Calculated properties

Compound, Space group, Functional, Energy of formation [eV/atom], experiment
RuTaO₄, P-42₁m, r2SCAN, -2.23, -
Pt₇Te₂, R32, r²SCAN+D4, -0.01, -
CsPt₂Cd₃, P6/mmm, r2SCAN, -0.28, -
CsHf2Zr2N5, P63/mmc, r²SCAN+rVV10, -1.65, -
Tl₂HgCdInTa₃O₁₄, C2/m, r²SCAN+rVV10, -2.09, -
zinc-blende InAs, F-43m, r²SCAN+rVV10, -0.36, formation enthalpy = -58.6 kJ/mol (298 K)
AcVO₄, Pnma, r²SCAN+rVV10, -3.32, -
MnZrN, P4/nmm, r2SCAN, -1.23, -
Ag2WS4, I-42m, HSE06, -0.36, -
Cs₆SiTeF₈, Fm-3m, r²SCAN+rVV10, -2.94, -
Co₂ZnB₂, Pmmn, r2SCAN, -0.17, -
Fe₁₁O₁₇, C2/c, r²SCAN+U, -1.64, -
SrZnPF, P4/nmm, r²SCAN+rVV10, -2.15, -
Li₂CaO₂, P6₃/mmc, r²SCAN+rVV10, -2.33, -
KPt4Zn2, P4/mmm, r2SCAN, -0.29, -
CsMgSb, P4/nmm, r2SCAN, -0.75, -